PBEsol run on Pt3Pd13 (space group Amm2), Pd-site Zn (site 2 of 7), 1 in 26 finished: density of states within about 0.4 eV of the Fermi level = 1.527 states/eV per atom